Relaxed structures from a DFT study of cyclo[CH2CH2CHCHCH] adsorbed on Al/Cu-terminated η2-CuAl(001) (axes b < c < a)

They can include metastable forms and reference structures, such as a clean host or a free molecule. Learned potentials proposed many of the starting structures, and made any amorphous part.

A slab (Al60C5Cu55H7), relaxed in rev-vdW-DF2 with the first 80 atoms held:
127
Lattice="11.861 0 0 -5.7262 10.3872 0 0 0 27.5" pbc="T T F"
Al 3.222 1.439 6
Cu 5.719 1.651 6.026
Al -0.295 3.516 6
Cu 2.202 3.728 6.026
Al 8.048 5.594 6
Cu -1.315 5.806 6.026
Al 4.531 7.671 6
Cu 7.028 7.883 6.026
Al 1.013 9.749 6
Cu 3.511 9.961 6.026
Al 8.217 1.863 6.053
Al 4.699 3.94 6.053
Al 1.182 6.018 6.053
Al -2.335 8.095 6.053
Al 6.008 10.173 6.053
Cu 1.074 1.818 7.314
Cu 9.417 3.895 7.314
Cu 5.9 5.973 7.314
Cu 2.382 8.05 7.314
Cu -1.135 10.128 7.314
Cu 10.333 1.429 7.399
Cu 6.815 3.507 7.399
Cu 3.298 5.584 7.399
Cu -0.219 7.662 7.399
Cu -3.737 9.739 7.399
Al 5.745 1.694 8.638
Al 2.228 3.772 8.638
Al -1.29 5.849 8.638
Al 7.054 7.926 8.638
Al 3.536 10.004 8.638
Al 2.954 0.985 8.86
Al -0.563 3.063 8.86
Al 7.78 5.14 8.86
Al 4.263 7.217 8.86
Al 0.745 9.295 8.86
Al 0.163 0.276 9.083
Al 8.507 2.353 9.083
Al 4.989 4.431 9.083
Al 1.472 6.508 9.083
Al -2.046 8.586 9.083
Cu 7.436 0.541 10.321
Cu 3.919 2.618 10.321
Cu 0.401 4.696 10.321
Cu -3.116 6.773 10.321
Cu 5.227 8.851 10.321
Cu 4.834 0.152 10.406
Cu 1.317 2.229 10.406
Cu -2.201 4.307 10.406
Cu 6.143 6.384 10.406
Cu 2.625 8.462 10.406
Al 9.552 0.107 11.668
Cu 0.189 0.319 11.694
Al 2.686 0.531 11.72
Al 6.035 2.185 11.668
Cu 8.532 2.397 11.694
Al -0.832 2.608 11.72
Al 2.517 4.262 11.668
Cu 5.015 4.474 11.694
Al 7.512 4.686 11.72
Al -1 6.34 11.668
Cu 1.497 6.551 11.694
Al 3.995 6.763 11.72
Al -4.518 8.417 11.668
Cu -2.02 8.629 11.694
Al 0.477 8.841 11.72
Cu 7.404 0.486 12.982
Cu 3.886 2.564 12.982
Cu 0.369 4.641 12.982
Cu -3.148 6.718 12.982
Cu 5.195 8.796 12.982
Cu 4.802 0.097 13.067
Cu 1.284 2.175 13.067
Cu -2.233 4.252 13.067
Cu 6.111 6.33 13.067
Cu 2.593 8.407 13.067
Al 0.214 0.362 14.305
Al 8.557 2.44 14.305
Al 5.04 4.517 14.305
Al 1.523 6.595 14.305
Al -1.995 8.672 14.305
Al 5.792 1.761 14.532
Al 2.263 3.832 14.526
Al -1.254 5.923 14.531
Al 7.101 7.927 14.591
Al 3.514 10.043 14.595
Al 2.978 1.035 14.738
Al -0.531 3.108 14.737
Al 4.266 7.219 14.671
Al 0.731 9.361 14.749
Al 7.847 5.162 14.753
Cu 10.287 1.285 16.017
Cu 5.448 9.225 15.952
Cu -3.842 9.629 16.021
Cu 6.731 3.375 16.067
Cu 3.199 5.425 16.06
Cu -0.297 7.526 16.066
Cu 7.734 0.972 16.22
Cu 4.173 3.054 16.177
Cu 0.655 5.129 16.178
Cu -2.881 7.245 16.22
Al 8.928 3.062 17.107
Al 5.438 5.213 17.088
Al 1.924 7.271 17.112
Cu 4.343 7.383 17.105
Al -1.634 9.296 17.112
Cu 3.024 1.111 17.232
Cu -0.49 3.183 17.231
Al 1.933 3.276 17.249
Cu 0.88 9.458 17.25
Al 5.522 1.301 17.299
Cu 7.851 5.348 17.252
Al -1.531 5.465 17.298
Al 0.446 0.746 17.524
Al 6.853 7.789 17.607
Al 3.494 9.745 17.609
C 5.979 10.189 19.215
C 6.46 8.722 19.386
C 4.448 10.133 19.382
H 4.831 7.207 19.494
H 9.769 0.728 19.691
H 0.27 0.42 20.036
H -4.466 8.7 19.97
C 5.304 7.986 20.134
H 3.23 8.643 20.516
C 4.252 9.059 20.465
H 5.661 7.453 21.03
H 4.472 9.5 21.455

A slab (Al60C5Cu55H7), relaxed in rev-vdW-DF2 with the first 80 atoms held:
127
Lattice="11.861 0 0 -5.7262 10.3872 0 0 0 27.5" pbc="T T F"
Al 3.222 1.439 6
Cu 5.719 1.651 6.026
Al -0.295 3.516 6
Cu 2.202 3.728 6.026
Al 8.048 5.594 6
Cu -1.315 5.806 6.026
Al 4.531 7.671 6
Cu 7.028 7.883 6.026
Al 1.013 9.749 6
Cu 3.511 9.961 6.026
Al 8.217 1.863 6.053
Al 4.699 3.94 6.053
Al 1.182 6.018 6.053
Al -2.335 8.095 6.053
Al 6.008 10.173 6.053
Cu 1.074 1.818 7.314
Cu 9.417 3.895 7.314
Cu 5.9 5.973 7.314
Cu 2.382 8.05 7.314
Cu -1.135 10.128 7.314
Cu 10.333 1.429 7.399
Cu 6.815 3.507 7.399
Cu 3.298 5.584 7.399
Cu -0.219 7.662 7.399
Cu -3.737 9.739 7.399
Al 5.745 1.694 8.638
Al 2.228 3.772 8.638
Al -1.29 5.849 8.638
Al 7.054 7.926 8.638
Al 3.536 10.004 8.638
Al 2.954 0.985 8.86
Al -0.563 3.063 8.86
Al 7.78 5.14 8.86
Al 4.263 7.217 8.86
Al 0.745 9.295 8.86
Al 0.163 0.276 9.083
Al 8.507 2.353 9.083
Al 4.989 4.431 9.083
Al 1.472 6.508 9.083
Al -2.046 8.586 9.083
Cu 7.436 0.541 10.321
Cu 3.919 2.618 10.321
Cu 0.401 4.696 10.321
Cu -3.116 6.773 10.321
Cu 5.227 8.851 10.321
Cu 4.834 0.152 10.406
Cu 1.317 2.229 10.406
Cu -2.201 4.307 10.406
Cu 6.143 6.384 10.406
Cu 2.625 8.462 10.406
Al 9.552 0.107 11.668
Cu 0.189 0.319 11.694
Al 2.686 0.531 11.72
Al 6.035 2.185 11.668
Cu 8.532 2.397 11.694
Al -0.832 2.608 11.72
Al 2.517 4.262 11.668
Cu 5.015 4.474 11.694
Al 7.512 4.686 11.72
Al -1 6.34 11.668
Cu 1.497 6.551 11.694
Al 3.995 6.763 11.72
Al -4.518 8.417 11.668
Cu -2.02 8.629 11.694
Al 0.477 8.841 11.72
Cu 7.404 0.486 12.982
Cu 3.886 2.564 12.982
Cu 0.369 4.641 12.982
Cu -3.148 6.718 12.982
Cu 5.195 8.796 12.982
Cu 4.802 0.097 13.067
Cu 1.284 2.175 13.067
Cu -2.233 4.252 13.067
Cu 6.111 6.33 13.067
Cu 2.593 8.407 13.067
Al 0.214 0.362 14.305
Al 8.557 2.44 14.305
Al 5.04 4.517 14.305
Al 1.523 6.595 14.305
Al -1.995 8.672 14.305
Al 5.785 1.762 14.526
Al 2.263 3.839 14.527
Al 7.105 8.011 14.517
Al 3.568 10.071 14.537
Al -1.26 5.881 14.585
Al -0.511 3.091 14.743
Al 7.773 5.194 14.726
Al 0.763 9.336 14.729
Al 2.983 1.026 14.755
Al 4.298 7.267 14.756
Cu 10.253 1.299 16.072
Cu 6.737 3.362 16.063
Cu 3.222 5.441 16.061
Cu -2.846 7.185 16.125
Cu -0.332 7.547 16.079
Cu -3.776 9.578 16.106
Cu 7.705 1.001 16.19
Cu 4.171 3.045 16.165
Cu 0.644 5.15 16.185
Cu 5.491 9.29 16.162
Al 0.594 0.991 17.107
Al 8.966 3.133 17.119
Al 5.417 5.14 17.114
Al 1.902 7.239 17.061
Cu -0.462 3.239 17.242
Cu 7.877 5.298 17.205
Cu 0.841 9.455 17.203
Cu 3.046 1.119 17.259
Al 5.479 1.254 17.259
Al 1.999 3.392 17.306
Cu 4.359 7.373 17.261
Al 6.836 7.53 17.255
Al 3.316 9.624 17.305
Al -1.682 9.161 17.479
Al -1.452 5.584 17.576
H 0.886 6.631 19.291
H 0.605 8.974 19.549
C -1.285 6.291 19.576
H -3.288 7.257 19.584
C -2.205 7.391 19.639
C -1.581 8.633 19.697
C 0.078 6.866 20.013
H -2.136 9.524 20.009
H -1.623 5.369 20.072
C -0.135 8.404 20.142
H 0.402 6.424 20.968
H -0.014 8.74 21.186

A slab (Al60C5Cu55H7), relaxed in rev-vdW-DF2 with the first 80 atoms held:
127
Lattice="11.861 0 0 -5.7262 10.3872 0 0 0 27.5" pbc="T T F"
Al 3.222 1.439 6
Cu 5.719 1.651 6.026
Al -0.295 3.516 6
Cu 2.202 3.728 6.026
Al 8.048 5.594 6
Cu -1.315 5.806 6.026
Al 4.531 7.671 6
Cu 7.028 7.883 6.026
Al 1.013 9.749 6
Cu 3.511 9.961 6.026
Al 8.217 1.863 6.053
Al 4.699 3.94 6.053
Al 1.182 6.018 6.053
Al -2.335 8.095 6.053
Al 6.008 10.173 6.053
Cu 1.074 1.818 7.314
Cu 9.417 3.895 7.314
Cu 5.9 5.973 7.314
Cu 2.382 8.05 7.314
Cu -1.135 10.128 7.314
Cu 10.333 1.429 7.399
Cu 6.815 3.507 7.399
Cu 3.298 5.584 7.399
Cu -0.219 7.662 7.399
Cu -3.737 9.739 7.399
Al 5.745 1.694 8.638
Al 2.228 3.772 8.638
Al -1.29 5.849 8.638
Al 7.054 7.926 8.638
Al 3.536 10.004 8.638
Al 2.954 0.985 8.86
Al -0.563 3.063 8.86
Al 7.78 5.14 8.86
Al 4.263 7.217 8.86
Al 0.745 9.295 8.86
Al 0.163 0.276 9.083
Al 8.507 2.353 9.083
Al 4.989 4.431 9.083
Al 1.472 6.508 9.083
Al -2.046 8.586 9.083
Cu 7.436 0.541 10.321
Cu 3.919 2.618 10.321
Cu 0.401 4.696 10.321
Cu -3.116 6.773 10.321
Cu 5.227 8.851 10.321
Cu 4.834 0.152 10.406
Cu 1.317 2.229 10.406
Cu -2.201 4.307 10.406
Cu 6.143 6.384 10.406
Cu 2.625 8.462 10.406
Al 9.552 0.107 11.668
Cu 0.189 0.319 11.694
Al 2.686 0.531 11.72
Al 6.035 2.185 11.668
Cu 8.532 2.397 11.694
Al -0.832 2.608 11.72
Al 2.517 4.262 11.668
Cu 5.015 4.474 11.694
Al 7.512 4.686 11.72
Al -1 6.34 11.668
Cu 1.497 6.551 11.694
Al 3.995 6.763 11.72
Al -4.518 8.417 11.668
Cu -2.02 8.629 11.694
Al 0.477 8.841 11.72
Cu 7.404 0.486 12.982
Cu 3.886 2.564 12.982
Cu 0.369 4.641 12.982
Cu -3.148 6.718 12.982
Cu 5.195 8.796 12.982
Cu 4.802 0.097 13.067
Cu 1.284 2.175 13.067
Cu -2.233 4.252 13.067
Cu 6.111 6.33 13.067
Cu 2.593 8.407 13.067
Al 0.214 0.362 14.305
Al 8.557 2.44 14.305
Al 5.04 4.517 14.305
Al 1.523 6.595 14.305
Al -1.995 8.672 14.305
Al 2.272 3.834 14.53
Al -1.251 5.912 14.531
Al 7.098 7.99 14.53
Al 3.586 10.096 14.51
Al 5.763 1.735 14.585
Al 2.956 1.046 14.745
Al 7.807 5.182 14.731
Al 0.791 9.32 14.726
Al -0.54 3.107 14.752
Al 4.292 7.272 14.756
Cu 10.222 1.311 16.091
Cu 6.777 3.358 16.054
Cu 3.214 5.446 16.059
Cu -0.305 7.519 16.068
Cu -3.81 9.601 16.067
Cu 7.671 0.987 16.162
Cu 4.212 3.048 16.205
Cu 0.653 5.122 16.174
Cu -2.843 7.219 16.177
Cu 5.492 9.287 16.167
Al 0.584 0.989 17.111
Al 5.428 5.15 17.064
Al 1.889 7.214 17.123
Al -1.59 9.353 17.108
Cu 3.065 1.151 17.243
Cu 7.874 5.289 17.211
Cu 0.841 9.45 17.204
Al 3.301 9.608 17.236
Cu -0.484 3.195 17.256
Al 2.007 3.381 17.305
Al -1.565 5.376 17.26
Cu 4.357 7.37 17.262
Al 6.835 7.536 17.301
Al 8.837 2.915 17.508
Al 5.596 1.407 17.575
H 9.056 0.396 19.426
H 6.667 3.88 19.532
C 8.381 2.494 19.619
C 7.013 2.847 19.62
H 1.102 10.004 19.642
C 6.144 1.731 19.662
H 9.105 3.227 19.996
C 8.461 1.04 20.105
H 5.131 1.888 20.054
C 6.983 0.558 20.202
H 8.97 0.985 21.08
H 6.702 0.351 21.248

A slab (Al60C5Cu55H7), relaxed in rev-vdW-DF2 with the first 80 atoms held:
127
Lattice="11.861 0 0 -5.7262 10.3872 0 0 0 27.5" pbc="T T F"
Al 3.222 1.439 6
Cu 5.719 1.651 6.026
Al -0.295 3.516 6
Cu 2.202 3.728 6.026
Al 8.048 5.594 6
Cu -1.315 5.806 6.026
Al 4.531 7.671 6
Cu 7.028 7.883 6.026
Al 1.013 9.749 6
Cu 3.511 9.961 6.026
Al 8.217 1.863 6.053
Al 4.699 3.94 6.053
Al 1.182 6.018 6.053
Al -2.335 8.095 6.053
Al 6.008 10.173 6.053
Cu 1.074 1.818 7.314
Cu 9.417 3.895 7.314
Cu 5.9 5.973 7.314
Cu 2.382 8.05 7.314
Cu -1.135 10.128 7.314
Cu 10.333 1.429 7.399
Cu 6.815 3.507 7.399
Cu 3.298 5.584 7.399
Cu -0.219 7.662 7.399
Cu -3.737 9.739 7.399
Al 5.745 1.694 8.638
Al 2.228 3.772 8.638
Al -1.29 5.849 8.638
Al 7.054 7.926 8.638
Al 3.536 10.004 8.638
Al 2.954 0.985 8.86
Al -0.563 3.063 8.86
Al 7.78 5.14 8.86
Al 4.263 7.217 8.86
Al 0.745 9.295 8.86
Al 0.163 0.276 9.083
Al 8.507 2.353 9.083
Al 4.989 4.431 9.083
Al 1.472 6.508 9.083
Al -2.046 8.586 9.083
Cu 7.436 0.541 10.321
Cu 3.919 2.618 10.321
Cu 0.401 4.696 10.321
Cu -3.116 6.773 10.321
Cu 5.227 8.851 10.321
Cu 4.834 0.152 10.406
Cu 1.317 2.229 10.406
Cu -2.201 4.307 10.406
Cu 6.143 6.384 10.406
Cu 2.625 8.462 10.406
Al 9.552 0.107 11.668
Cu 0.189 0.319 11.694
Al 2.686 0.531 11.72
Al 6.035 2.185 11.668
Cu 8.532 2.397 11.694
Al -0.832 2.608 11.72
Al 2.517 4.262 11.668
Cu 5.015 4.474 11.694
Al 7.512 4.686 11.72
Al -1 6.34 11.668
Cu 1.497 6.551 11.694
Al 3.995 6.763 11.72
Al -4.518 8.417 11.668
Cu -2.02 8.629 11.694
Al 0.477 8.841 11.72
Cu 7.404 0.486 12.982
Cu 3.886 2.564 12.982
Cu 0.369 4.641 12.982
Cu -3.148 6.718 12.982
Cu 5.195 8.796 12.982
Cu 4.802 0.097 13.067
Cu 1.284 2.175 13.067
Cu -2.233 4.252 13.067
Cu 6.111 6.33 13.067
Cu 2.593 8.407 13.067
Al 0.214 0.362 14.305
Al 8.557 2.44 14.305
Al 5.04 4.517 14.305
Al 1.523 6.595 14.305
Al -1.995 8.672 14.305
Al 5.789 1.756 14.53
Al 2.266 3.835 14.531
Al -1.246 5.912 14.53
Al 7.103 8.019 14.51
Al 3.554 10.045 14.584
Al -0.537 3.105 14.731
Al 4.308 7.242 14.726
Al 0.748 9.355 14.744
Al 2.977 1.029 14.752
Al 7.809 5.194 14.756
Cu 10.293 1.28 16.055
Cu 6.731 3.368 16.059
Cu 3.213 5.441 16.068
Cu -0.293 7.524 16.067
Cu -3.849 9.621 16.092
Cu 7.728 0.97 16.205
Cu 4.17 3.044 16.175
Cu 0.674 5.141 16.177
Cu -2.852 7.21 16.166
Cu 5.462 9.296 16.162
Al 8.945 3.072 17.064
Al 5.406 5.136 17.123
Al 1.926 7.274 17.107
Al -1.626 9.298 17.111
Cu -0.47 3.211 17.211
Cu 4.358 7.372 17.205
Al 6.818 7.531 17.236
Cu 0.855 9.46 17.243
Cu 3.032 1.118 17.257
Al 5.524 1.303 17.305
Al 1.951 3.298 17.26
Cu 7.874 5.292 17.262
Al -1.509 5.459 17.301
Al 0.491 0.837 17.512
Al 3.385 9.713 17.57
H 6.849 8.713 19.432
H 10.154 1.791 19.529
C 0.021 0.42 19.613
C 10.509 0.761 19.62
H 4.625 7.92 19.643
C 3.925 10.028 19.67
H 0.733 1.161 19.999
C 6.248 9.356 20.107
H 2.907 10.174 20.05
C 4.774 8.86 20.205
H -5.106 9.309 21.084
H 4.495 8.649 21.251
